First-principles data

When HfAg2Zn3 (P4/mmm) is calculated with DFT (r2SCAN), the permittivity at 633 nm (ε1) is -15 and the permittivity at 633 nm (ε2) is 11.

When Zr4MgSe8 (C2/m) is calculated with DFT (r2SCAN), the permittivity at 633 nm (ε1) is 12 and the permittivity at 633 nm (ε2) is 7.5.